First-principles data

- H-covered In0.5Ga0.5P(001)-2×2, reaction SiH4(g) + H* → SiH3* + H2(g) (exchange with a surface group; the molecule's H atom bonds to the surface group's H atom, and the rest of the molecule stays on the surface) at a surface P atom, one H on each dimer, 1.28 nm² cell: r2SCAN+rVV10 (remark: one random arrangement of the alloy) d(H–H) at the TS (bond formed) 0.97 Å, d(Si–H) at the TS (bond cleaved) 1.77 Å, d(P–H) at the TS (bond cleaved) 1.82 Å, lower bound on ν_imag at the transition state 822 cm⁻¹
- Cu–CH3N(CH3)CH2C(CH3)O bond cleavage in adsorbed Cu(CH3N(CH3)CH2C(CH3)O) on Cu(111), with both fragments staying adsorbed: rev-vdW-DF2 (remark: this method missed its lab check; DFT didn't follow the whole path) intrinsic activation energy of the surface step, from the adsorbed reactant 0.74 eV
- HfO2/SiO2 on Si(001) (model 2), O atom (bonded to 1 Si at 1.62 Å and 3 Hf at 2.19 to 2.79 Å; 1.9 Å into the amorphous HfO2 from the SiO2/HfO2 interface nearest the channel's upper face) in a stack: HSE06 ΔSCF (remark: atoms' shifts narrowly missed their lab check; one small model of the interface; includes this model's interface dipole) ΔEB(O 1s) relative to the average inside the amorphous SiO2 on the upper channel face -0.71 eV
- Cl-terminated Si(100)-(2×1) (one Cl per dimer atom), C atom (in C2H4; bonded to 2 H and C, and to Si of the surface; one of 2 alike) of reacted C2H4 (inserted into a surface Si-Si bond), adsorbed at a surface density of 0.85 × 10¹⁴ per cm²: PBEsol ΔSCF on r2SCAN+rVV10 geometries (remark: not checked against measurements; other products may be lower) C 1s XPS chemical shift referenced to the C atom bonded to C and 2 H in the free C2H4 molecule -1.41 eV
- perovskite-structured BaTiO3, (001)-oriented film under +1% biaxial strain, Amm2 phase, pseudocubic axes with a ≤ b: PBEsol (remark: not checked against measurements) a 4.030 Å, lattice parameter b 4.030 Å, unit-cell edge length c 3.937 Å, V/f.u. 63.93 Å³, average bond angle at anions shared by neighboring octahedra 172.2 °
- hydrogenated a-SiCN containing 21 atom % H (Si46N32C26H28 supercell), reaction Si-H + H2O → Si-OH + H2 of one molecule with one Si-H bond, site-averaged over 3 representative bonds: r2SCAN+rVV10 (remark: this method missed its lab check on reaction energies; the glass is a bond-switching model; this glass's gap and easiest reactions may be those of defects; many such bonds gave no path) energy change on reaction (starting from the free gas and the empty glass, by-product lost to the gas phase, negative if energetically favoured) -0.89 eV
- a shorted capacitor of wurtzite AlN (0001) between CoAl(110) electrodes, 8 cation planes thick, CsCl-type CoAl strained to fit the film, abrupt single-domain model: PBEsol with a finer k-mesh on r2SCAN+rVV10 geometries (remark: the same calculation in r2SCAN+rVV10 missed its lab check; includes any change in the interface's bonding) change in electron Schottky barrier height on polarization reversal (P away from minus toward the electrode) -0.49 eV
- monoclinic (P21/c) ZrO2 with Gd on 12.5% and Ge on 6.25% of cation sites and compensating vacancies on 3.12% of O sites, no applied stress, one SQS realization with cell contents Zr26Gd4Ge2O62: r2SCAN (remark: not checked against measurements) min(apc, bpc, cpc) 5.169 Å, intermediate pseudocubic lattice parameter 5.215 Å, longest pseudocubic lattice parameter 5.396 Å
- gaseous (SiMe2O)3, name: hexamethylcyclotrisiloxane: binary-encounter-Bethe (BEB) theory on Hartree-Fock orbitals with an ωB97M-V threshold (remark: not checked against measurements) total cross section for ionization by electron impact at 70 eV 28.3 Å², total cross section for ionization by electron impact at 100 eV 27.9 Å², total cross section for ionization by electron impact at 200 eV 22.4 Å², total cross section for ionization by electron impact at 500 eV 13.3 Å², total cross section for ionization by electron impact at 1000 eV 8.07 Å²
- SiO2 in a low-density amorphous state, one NH3 molecule: transition-state theory on PBE0-D3(BJ) on r2SCAN+rVV10 geometries (remark: not checked against measurements; the glass is a bond-switching model; uncertain by an order of magnitude or more; a real film may be far more permeable; in some cells the top is approximate, as no saddle converged, or what the saddle joins is unconfirmed, or a lower path may be missing, or one of the path's saddles is unconfirmed, so the barrier may be too low) log10 permeability in mol/(m s Pa) at 200 °C (dilute-gas limit, median of 5 cells) -13.7, log10 permeability in mol/(m s Pa) at 400 °C (dilute-gas limit, median of 5 cells) -13.9, log10 permeability in mol/(m s Pa) at 900 °C (dilute-gas limit, median of 5 cells) -13.9
- bare β-Si3N4(0001), surface N atom (bonded to 3 Si; level with the surface's top heavy atom; one of 3 alike): r2SCAN on r2SCAN+rVV10 geometries (remark: the surface is metastable, as it has a lower form) Bader charge on N in the ground state -2.28 e, q_Bader(N) with the core hole (hole charge included) -1.74 e
- gas-phase dissociative ionization e⁻ + aniline → C6H6N (SMILES [NH]c1ccccc1) + H⁺ + 2 e⁻: B2GP-PLYP-D3(BJ)//ωB97X-D3(BJ) (remark: this method's mean absolute error is over its lab check's limit; spin-contaminated) thermodynamic threshold (T = 0 K) 17.57 eV
- the gas-phase reaction TeH(vinyl) → Te + C2H4: ωB97M(2)//PBE0-D3(BJ) (remark: not checked against measurements; spin-orbit coupling is treated only roughly) ΔH(298 K) of reaction 73.1 kJ/mol
- CH* on Si/Ti-terminated Ti5Si3(0001): rev-vdW-DF2 (remark: the program warned about an electronic state) d_min(C–Ti), adsorbate C to surface Ti 2.04 Å, d_min(C–Si), adsorbate C to surface Si 2.08 Å, C-H bond length of the adsorbed species 1.11 Å
- elementary step *SiI2OCH(CH2N(CH3)2)(CH3) → *SiIOCH(CH2N(CH3)2)(CH3) + *I over NiSi2(111) (Si-terminated): optB88-vdW//rev-vdW-DF2 (remark: the same calculation in rev-vdW-DF2 missed its lab check) intrinsic activation energy of the surface step, from the adsorbed reactant 0.55 eV
- amorphous 3:1:2 indium-gallium-zinc oxide, O atom (bonded to 1 In and 2 Zn; to 2 In and 2 Zn without the defect; 1.99 Å from the defect) at interstitial H (charge -1; as a hydroxyl; nearest metals Zn at 2.3 Å, Zn at 2.5 Å, In at 2.8 Å, In at 2.8 Å and Zn at 2.9 Å): r2SCAN (remark: such values missed their lab check; a learned potential made the glass; it may ionize in a larger cell; metals trap two of the electrons, and in HSE06 such forms are almost never as stable as charge +1) ¹⁷O QCC (C_Q) 2.76 MHz, quadrupolar asymmetry parameter ηQ 0.85
- Ca-doped tetragonal (P42/nmc) HfO2 with Ca on 3.12% of cation sites and compensating vacancies on 1.56% of O sites, epitaxial constraint: polar phase (001), biaxial strain -2%, orientation of lowest energy for this phase, 1 SQS, Hf31CaO63: HSE06 on r2SCAN+rVV10 geometries (remark: not checked against measurements) HOMO offset relative to the polar Pca2_1 film, with levels aligned at the anions 0.02 eV, CBO with respect to the polar Pca21 film, aligned at the anions 0.58 eV
- aqueous conversion of [MoO(NH2OH)(OH)3] (square pyramidal, doublet, ligand bound by 1 O on N, protonated at amine N) to [MoO(NH2OH)(OH)3(H2O)] (octahedral, doublet, ligand bound by 1 O on N, protonated at amine N), balanced by liquid water; ligand, in any protonation state: hydroxylamine: ωB97M-V/SMD//B3LYP-D4 with 12 explicit outer waters and a learned potential's vibrations (remark: not checked against measurements; unsure by about 10 kJ/mol) change in standard Gibbs free energy at 25 °C 0.0 kJ/mol
- amorphous InGaZnO4, Ga atom (bonded to 4 O; 3.39 Å from the defect) at an O vacancy holding one H (charge -1; as H on metal; the missing O was bonded to 1 Ga and 2 Zn; nearest metals Ga at 1.7 Å, Zn at 1.9 Å, Zn at 2.1 Å, Ga at 3.2 Å and Ga at 3.6 Å): r2SCAN (remark: not checked against measurements; a learned potential made the glass; it may ionize in a larger cell; metals trap two of the electrons, and in HSE06 such forms are almost never as stable as charge +1; without the cell's charged background, about 0.2 eV higher per unit of positive charge; with the core hole its sign may differ) initial-state Ga 1s binding energy relative to the average for gallium in the defect-free film -0.33 eV, change in the atom's initial-state Ga 1s binding energy on introducing the defect -0.13 eV
- adlayer of Cp on Ir(111), simulation cell of 1.61 nm² in the surface plane: r2SCAN+rVV10//rev-vdW-DF2 (remark: not checked against measurements) integral formation energy per adsorbate at 4.3 nm⁻², CH4(g)/H2(g) references 5.53 eV
- TiO2:Zn (rutile, 1 Zn_Ti + 1 V_O in 16 f.u.), lowest-energy ordering found, stress-free Cm structure, ideal rutile setting with a ≤ b, clamped single-domain response at 0 K: LDA (remark: the same calculation in r2SCAN+rVV10 missed its lab check; the cell is polar, so this may be a frozen ferroelectric's response; undoped rutile TiO2 comes out much too soft) c-axis large-signal dielectric constant κ for a ±1 MV/cm field swing 197, induced dipole moment per unit volume at 1 MV/cm along +c or −c, whichever is dielectrically stiffer 14.09 μC cm⁻², volumetric energy density stored at a c-axis bias of 1 MV/cm of the stiffer polarity 6.05 J/cm³, ΔPc at 1 MV/cm (E ∥ c, softer sense) 20.55 μC cm⁻², dielectric energy storage density at 1 MV/cm along the more polarizable of the +c and −c directions 8.50 J/cm³
- tantalum disilicide (No. 180), Li diffusion by exchange with a vacancy, on the Si sublattice, in a pair with one Si vacancy: RPBE on r2SCAN geometries (remark: the same calculation in r2SCAN missed its lab check; a lower, disordered structure isn't counted) activation energy of diffusion at a fixed vacancy concentration 0.76 eV
- monoclinic hafnia (No. 14), Mo interstitial (Mo_i), charge +3, spin 1/2, about C1 symmetry, nucleus: O with 3 Hf at 2.12 to 2.38 Å and 1 Mo at 2.15 Å, 2.15 Å from the atom with the most spin: r2SCAN on HSE06 geometries ¹⁷O quadrupole coupling constant -3.86 MHz, Voronoi spin population of the atom 0.025 electrons
- gas-phase reaction Al(Me-amd)3 + H2O → Al(OH)(Me-amd)2 + HMe-amd, Me-amd: N,N'-dimethylacetamidinato: transition-state theory on ωB97M(2)//PBE0-D3(BJ) (remark: not checked against measurements; the saddle lies below the separated products; the reactants first form a complex; the barrier from the reactants' complex may be much higher) base-10 logarithm of the per-molecule reaction rate in s⁻¹ at 200 °C and p(co-reactant) = 100 Pa 2.4, base-10 logarithm of the per-molecule reaction rate in s⁻¹ at 300 °C and p(co-reactant) = 100 Pa 2.1, base-10 logarithm of the per-molecule reaction rate in s⁻¹ at 400 °C and p(co-reactant) = 100 Pa 2.0